Computed values

GeO3Ti (P4mm), 16 GPa
functional: r2SCAN
remark: doubtful
electron effective mass m*: 0.95 mₑ

CoH6NaPb (F-43m)
functional: SCAN
electron effective mass m*: 0.62 mₑ

KO3Ta (Pm-3m), (110) in-plane biaxial strain of -1%
functional: PBEsol
electron effective mass m*: 0.38 mₑ
lab value: unstrained KO3Ta (perovskite, Pm-3m): electron mass = 0.8 m_e (density-of-states, Seebeck coefficient)

BiS2Sb5Te7 (Cm)
functional: r²SCAN+D3(BJ)
electron effective mass m*: 0.21 mₑ

YSc6InN8 (C2/m), +2% biaxial strain in the (001) plane
functional: r2SCAN
electron effective mass m*: 0.32 mₑ

GaN3ScY (Imm2), 10 GPa
functional: LAK
electron effective mass m*: 0.40 mₑ

Al2Se3 (Imm2)
functional: GLLB-SC
remark: doubtful
electron effective mass m*: 0.39 mₑ

CdNa2Se4Si (I-42m)
functional: r2SCAN
electron effective mass m*: 0.22 mₑ

B4Mg (Pnma), (100) in-plane biaxial strain of +1.2%
functional: HSE06
electron effective mass m*: 0.44 mₑ

HI2La (R3m)
functional: HSE06+D3(BJ)
remark: doubtful
electron effective mass m*: 0.93 mₑ

As2Na6O12SbTl3 (I222)
functional: PBEsol
electron effective mass m*: 1.50 mₑ

AsSe2 (C2)
functional: rev-vdW-DF2
remark: doubtful: it relaxed to a cell whose proportions differ from the given one's by over 8%
electron effective mass m*: 0.19 mₑ